Computed values

Task: estimate the r2SCAN+D3(BJ) result for monoclinic In₂Al₃GaSe₆ (space group Cm).
Answer: hole mass (harmonic mean over directions) 0.956 m_e and energy of mixing from InGa2Se3 and InAl2Se3 in the C2/m structure -10.16 meV/atom